Calculated properties

With PBEsol, we obtain for a thin (100)-oriented layer of titanium iridium silicide TiIrSi$_2$ (about 8 Å thick, orientation given in the ordered crystal's axes, with cobalt in place of the outermost iridium) a ⟨d$_{NN}$⟩ of 2.368 Å, a thickness between the outermost atoms of 6.118 Å and a substituent–host NN distance in the slab of 2.195 Å.
Calculations on a (001) slab of tungsten palladium silicide WPdSi (Pnma, #62) (14.9-Å-thick slab) with PBE yield a ⟨d$_{NN}$⟩ of 2.461 Å, a slab thickness between the outermost nuclei of 13.62 Å and a minimum distance between any two atoms of 2.349 Å.
With PBEsol, we obtain for a (100) slab of zirconium vanadium phosphide ZrVP (Pnma, #62) (9.8-Å-thick slab) a ⟨d$_{NN}$⟩ of 2.482 Å, a slab thickness between the outermost nuclei of 9.511 Å and a minimum distance between any two atoms of 2.378 Å.
Calculations on the (100) surface of SnCd2F6 (I4/mmm) (5.9 Å film) with PBE yield a ⟨d$_{NN}$⟩ of 2.321 Å, a slab thickness between the outermost nuclei of 3.964 Å and a minimum distance between any two atoms of 2.278 Å.
With PBEsol, we obtain for a (10$\bar{1}$0) slab of barium tantalum sulfide BaTaS$_3$ (P6$_3$/mmc, #194) (5.9-Å-thick slab) a ⟨d$_{NN}$⟩ of 2.602 Å, a slab thickness between the outermost nuclei of 4.016 Å and a minimum distance between any two atoms of 2.455 Å.
With PBE, we obtain for a (001) slab of barium silver tin sulfide BaAg$_2$SnS$_4$ (I222, #23) (8.3-Å-thick slab) a ⟨d$_{NN}$⟩ of 2.538 Å, a slab thickness between the outermost nuclei of 6.988 Å and a minimum distance between any two atoms of 2.386 Å.
Calculations on a (11$\bar{2}$0) slab of ordered Sc$_{0.5}$Ga$_{0.5}$N (P3m1, #156) (8.4-Å-thick slab) with r²SCAN yield a ⟨d$_{NN}$⟩ of 1.949 Å, a slab thickness between the outermost nuclei of 6.962 Å and a minimum distance between any two atoms of 1.858 Å.
With PBEsol, we obtain for the (100) surface of ZrO2 (P42/nmc) (9.0 Å film) a ⟨d$_{NN}$⟩ of 2.052 Å, a slab thickness between the outermost nuclei of 7.296 Å and a minimum distance between any two atoms of 2.011 Å.
Calculations on the (010) surface of HfTiN2 (Pmmn) (8.8 Å film) with PBEsol yield a ⟨d$_{NN}$⟩ of 2.099 Å, a slab thickness between the outermost nuclei of 6.657 Å and a minimum distance between any two atoms of 2.007 Å.
Calculations on a (100) slab of cobalt nickel silicide Co$_2$NiSi$_6$ (Immm, #71) (3.8-Å-thick slab) with PBE yield a ⟨d$_{NN}$⟩ of 2.298 Å, a slab thickness between the outermost nuclei of 2.142 Å and a minimum distance between any two atoms of 2.288 Å.
With PBE, we obtain for a (110) slab of Ti-Re-Ru compound Ti$_2$ReRu (Fm$\bar{3}$m, #225) (8.8-Å-thick slab) a ⟨d$_{NN}$⟩ of 2.626 Å, a slab thickness between the outermost nuclei of 6.467 Å and a minimum distance between any two atoms of 2.610 Å.
Calculations on the (11-20) surface of Ga2Al2SbAs3 (R3m) (6.2 Å film) with PBE yield a ⟨d$_{NN}$⟩ of 2.497 Å, a slab thickness between the outermost nuclei of 4.988 Å and a minimum distance between any two atoms of 2.447 Å.
With PBEsol, we obtain for a (10$\bar{1}$0) slab of zirconium vanadium nitride ZrV$_2$N$_3$ (P$\bar{3}$m1, #164) (10.4-Å-thick slab) a ⟨d$_{NN}$⟩ of 1.983 Å, a slab thickness between the outermost nuclei of 9.325 Å and a minimum distance between any two atoms of 1.834 Å.
Calculations on the (11-20) surface of SnGe2Se2Te (P3m1) (8.3 Å film) with PBE yield a ⟨d$_{NN}$⟩ of 2.677 Å, a slab thickness between the outermost nuclei of 6.529 Å and a minimum distance between any two atoms of 2.555 Å.
With PBEsol, we obtain for a (11$\bar{2}$0) slab of CuPt-ordered Ga$_{0.5}$Al$_{0.5}$As (R3m, #160) (10.1-Å-thick slab) a ⟨d$_{NN}$⟩ of 2.448 Å, a slab thickness between the outermost nuclei of 8.515 Å and a minimum distance between any two atoms of 2.424 Å.
Calculations on a thin (11$\bar{2}$0)-oriented layer of calcium aluminum silicide CaAl$_2$Si$_2$ (roughly 8 Å in thickness, outermost Ca sites occupied by Sr) with PBE yield a ⟨d$_{NN}$⟩ of 2.588 Å, a thickness between the outermost atoms of 6.576 Å and a substituent–host NN distance in the slab of 3.075 Å.
Calculations on the (100) surface of InScO3 (C2/m) (11.5 Å film) with PBEsol yield a ⟨d$_{NN}$⟩ of 2.048 Å, a slab thickness between the outermost nuclei of 10.01 Å and a minimum distance between any two atoms of 1.981 Å.
Calculations on a (11$\bar{2}$0) slab of HfNbCN (R3m, #160) (4.8-Å-thick slab) with PBEsol yield a ⟨d$_{NN}$⟩ of 2.151 Å, a slab thickness between the outermost nuclei of 3.231 Å and a minimum distance between any two atoms of 2.104 Å.
Calculations on a sheet of Bi2BrICl4 with PBEsol yield a ⟨d$_{NN}$⟩ of 2.768 Å, a thickness between the outermost atoms of 3.623 Å, a length of lattice vector a of 7.007 Å, a lattice parameter b of 7.138 Å, a mean nearest-neighbour (NN) distance of iodine for a coordination number of 2 of 3.052 Å and a mean nearest-neighbour (NN) distance of chlorine for a coordination number of 2 of 2.728 Å.
Calculations on a (100) slab of ordered PtGe$_{0.5}$Si$_{0.5}$ (Pmma, #51) (9.9-Å-thick slab) with PBE yield a ⟨d$_{NN}$⟩ of 2.466 Å, a slab thickness between the outermost nuclei of 7.776 Å and a minimum distance between any two atoms of 2.422 Å.
With PBE, we obtain for the (11-20) surface of ZnGePAs (R3m) (8.0 Å film) a ⟨d$_{NN}$⟩ of 2.383 Å, a slab thickness between the outermost nuclei of 7.034 Å and a minimum distance between any two atoms of 2.354 Å.
Calculations on an isolated sheet of NbSSe (R3m, #160) (2-layer stack) with PBE+D3(BJ) yield a ⟨d$_{NN}$⟩ of 2.509 Å, a thickness between the outermost atoms of 9.319 Å and a mean interlayer spacing ⟨d⟩ of 6.071 Å.
Calculations on a (010) slab of magnesium cadmium zinc telluride MgCdZn$_2$Te$_4$ (Cm, #8) (11.2-Å-thick slab) with PBE yield a ⟨d$_{NN}$⟩ of 2.689 Å, a slab thickness between the outermost nuclei of 9.512 Å and a minimum distance between any two atoms of 2.609 Å.
Calculations on a (110) slab of scandium niobium silicide ScNbSi$_2$ (Pmn2$_1$, #31) (9.8-Å-thick slab) with PBE yield a ⟨d$_{NN}$⟩ of 2.536 Å, a slab thickness between the outermost nuclei of 9.431 Å and a minimum distance between any two atoms of 2.407 Å.
Calculations on a (110) slab of rutile SnO$_2$ (P4$_2$/mnm, #136) (10.2-Å-thick slab) with PBE yield a ⟨d$_{NN}$⟩ of 2.047 Å, a slab thickness between the outermost nuclei of 9.486 Å and a minimum distance between any two atoms of 2.009 Å.
With PBEsol, we obtain for the (110) surface of Hf3AlN (Cmcm) (6.3 Å film) a ⟨d$_{NN}$⟩ of 2.258 Å, a slab thickness between the outermost nuclei of 5.146 Å and a minimum distance between any two atoms of 2.033 Å.
Calculations on the (11-20) surface of rhombohedral Bi (R-3m) (13.7 Å film) with PBE yield a ⟨d$_{NN}$⟩ of 3.058 Å, a slab thickness between the outermost nuclei of 11.28 Å and a minimum distance between any two atoms of 3.048 Å.
With rVV10, we obtain for an isolated sheet of MnFeP$_2$Te$_6$ (R3, #146) (2-layer stack) a ⟨d$_{NN}$⟩ of 2.538 Å, a thickness between the outermost atoms of 9.347 Å and a mean interlayer spacing ⟨d⟩ of 6.326 Å.
With PBEsol, we obtain for a (100) slab of Cd-Al compound Cd$_2$Al$_5$ (I4/mmm, #139) (4.4-Å-thick slab) a ⟨d$_{NN}$⟩ of 2.838 Å, a slab thickness between the outermost nuclei of 3.035 Å and a minimum distance between any two atoms of 2.754 Å.
With PBEsol, we obtain for the (100) surface of Sc2Se2Te (I-4m2) (4.1 Å film) a ⟨d$_{NN}$⟩ of 2.591 Å, a slab thickness between the outermost nuclei of 3.432 Å and a minimum distance between any two atoms of 2.449 Å.
Calculations on a (010) slab of PbSi$_2$Ge$_3$ (Imm2, #44) (12.2-Å-thick slab) with PBEsol yield a ⟨d$_{NN}$⟩ of 2.470 Å, a slab thickness between the outermost nuclei of 11.50 Å and a minimum distance between any two atoms of 2.390 Å.
Calculations on a (10$\bar{1}$0) slab of Li-Pt-Sn compound LiPt$_2$Sn (P6$_3$/mmc, #194) (7.8-Å-thick slab) with PBE yield a ⟨d$_{NN}$⟩ of 2.667 Å, a slab thickness between the outermost nuclei of 6.171 Å and a minimum distance between any two atoms of 2.589 Å.